DFT results

Within HSE06-D3(BJ)//r²SCAN+rVV10, the reaction O-H* + SiH3Me → O-SiH2Me* + H2 (first ligand exchange) on low-cristobalite SiO2(101) carrying 4.9 single (Q³) SiOH groups per 100 Å² (calculated in a cell of 1.63 square nanometers) (remark: not checked against measurements) is found to have a reactant E_ad (negative for exothermic adsorption) of -0.37 eV, an energy of reaction ΔE_r (reactants and products both separated) of -0.92 eV, an energy of the separated products relative to the separated reactants for the best site identified of -1.07 eV, a pre-desorption reaction energy E_rxn (vs. separated reactants) of -0.98 eV and an energy cost of releasing the product molecule from the surface into the gas phase of 0.06 eV. The reaction O-H* + AlMe2(OiPr) → O-AlMe(OiPr)* + CH4 (first ligand exchange) on hydroxylated monoclinic-phase ZrO2(-111) slab with 2.3 on-top OH, 2.3 bridging OH and 2.3 H2O per nm² (cell cross-section 1.33 nm² parallel to the surface) was studied in HSE06-D3(BJ)//r²SCAN+rVV10 (remark: not checked against measurements; other bonds change too), where its pre-reaction adsorption energy, negative when bound equals -2.56 eV. The ligand transfer F* + AlCl(CH3)2 → CH3* + AlFCl(CH3), which hands CH3 to the added Ga atom (originally bonded to 6 F) on GaF3(01-12) surface with one added formula unit of GaF3 (simulation cell with a 2.01 nm² cross-section parallel to the surface) was studied in r²SCAN+rVV10 (remark: not checked against measurements), where its binding energy of the reactant on the surface before reaction (negative if bound) equals -2.34 eV, its reaction energy at infinite separation of both reactants and products equals -1.46 eV, its energy of the adsorbed product state with respect to the separated reactants equals -1.69 eV and its reaction energy of the product desorption step equals 0.24 eV. Within r²SCAN+rVV10, the reaction AlCH3(g) + H* → AlH(CH3)* (insertion in a surface bond) at a surface N atom on H-passivated GaN(000-1) (three out of four top-layer atoms carry H, 1.05 nm² simulation cell) (remark: not checked against measurements) is found to have a pre-reaction adsorption energy, negative when bound of -1.79 eV and a reaction energy ΔE, separated reactants → product of -3.03 eV. The reaction Si3H8(g) + H* → Si2H5* + SiH4(g) (exchange with a surface group; the molecule's Si atom gives one of its own H atoms to the leaving group, and takes the surface's) at a surface Sn atom next to Ge on H-terminated Ge(001)-(2×1) (cell cross-section 2.56 nm² parallel to the surface) was studied in r²SCAN+rVV10 (remark: not checked against measurements), where its pre-reaction adsorption energy, negative when bound equals -0.45 eV, its E_rxn (separated products vs. separated reactants) equals -0.55 eV, its pre-desorption reaction energy, from separated reactants to adsorbed products equals -0.75 eV and its E_des (product) equals 0.20 eV. Within ωB97M-V//r²SCAN+rVV10, the reaction SiH3CH3(g) + H* → SiH2CH3* + H2(g) (exchange with a surface group; the two bonds swap partners) at a surface Ge atom on Ge(110) surface covered with adsorbed hydrogen (cell cross-section 1.36 nm² parallel to the surface) (remark: not checked against measurements) is found to have a pre-reaction adsorption energy, negative when bound of -0.24 eV, an E_rxn (separated products vs. separated reactants) of -0.25 eV, a pre-desorption reaction energy, from separated reactants to adsorbed products of -0.29 eV and an E_des (product) of 0.04 eV. Within r²SCAN+rVV10, the reaction PH3(g) → PH2* + H* (dissociative adsorption; PH2 goes to the Ga atom and H to the As atom) at two bonded surface atoms (bare Ga and bare As) on clean GaAs(110) under +1.5% biaxial strain (cell cross-section 1.39 nm² parallel to the surface) (remark: not checked against measurements) is found to have a pre-reaction adsorption energy, negative when bound of -0.83 eV and a reaction energy ΔE, separated reactants → product of -0.60 eV. Within rev-vdW-DF2//r²SCAN+rVV10, the ligand transfer F* + SiCl(CH3)3 → Cl* + SiF(CH3)3, which hands Cl to a top Hf atom (originally bonded to 5 F and 3 O) on fluorinated (-111) surface of monoclinic HfO2 with 18.3 F atoms per nm² (simulation cell with a 1.31 nm² cross-section parallel to the surface) (remark: not checked against measurements; the starting site has a lower form; the surface is metastable, as it has a lower form) is found to have a binding energy of the reactant on the surface before reaction (negative if bound) of -0.48 eV and an E_rxn for the most stable form of the surface found, isolated reactants to isolated products of 0.05 eV. The reaction H(g) + NH2* → NH* + H2(g) (abstraction by a radical) at a surface Si atom on otherwise H-covered 3C-SiC(001)-2×1 (H* on an Si next to the site, 1.52 nm² cell) was studied in rev-vdW-DF2//r²SCAN+rVV10 (remark: not checked against measurements; an electron probably moves on adsorption; the surface has already gained unpaired spins), where its pre-reaction adsorption energy, negative when bound equals -0.87 eV. The ligand transfer F* + HBr → Br* + HF, which hands Br to a top Li atom (originally bonded to 5 F) on LiF (100) surface (simulation cell with a 1.18 nm² cross-section parallel to the surface) was studied in RPBE//r²SCAN+rVV10 (remark: not checked against measurements), where its binding energy of the reactant on the surface before reaction (negative if bound) equals 0.00 eV, its reaction energy at infinite separation of both reactants and products equals 0.48 eV, its energy of the adsorbed product state with respect to the separated reactants equals 0.28 eV and its reaction energy of the product desorption step equals 0.21 eV. Within HSE06-D3(BJ)//r²SCAN+rVV10 with a ωB97M-V cluster correction, the etch step (*Si)GeF3 + HF(g) → *SiH + GeF4(g) (HF breaking the last Ge-Si back bond; once the site has reacted with 2 F2) on Si0.5Ge0.5(100)-(2×1):F (one F per dimer atom) (at the Ge that starts bonded to F at 1.70, F at 1.76, F at 1.76, F at 2.27 and Si at 2.37 Å, whose 2.37 Å bond breaks, 1.22 nm² cell) (remark: not checked against measurements; one random arrangement of the alloy) is found to have an initial-state adsorption energy E_ad (negative for binding) of -0.29 eV. The etch step (*N)(*O)2Si(NH2) + H2O(g) → (*N)(*O)Si(NH2)(OH) + *OH (H2O breaking the Si-O back bond) on a-Si2N2O with coverages of 1.7 nm⁻² for NH2, 3.4 nm⁻² for OH and 3.4 nm⁻² for NH (central Si with r(Si–O) = 1.63, 1.64 Å and r(Si–N) = 1.71, 1.72 Å before reaction, scissile bond 1.63 Å, A_cell = 1.18 nm²) was studied in rev-vdW-DF2//r²SCAN+rVV10 (remark: not checked against measurements; one patch of a glass that a learned potential made; one site of one small amorphous model; the surface is metastable, as it has a lower form), where its initial-state adsorption energy E_ad (negative for binding) equals -0.85 eV and its reaction energy at the most favourable site found (product relative to separated reactants) equals -0.13 eV.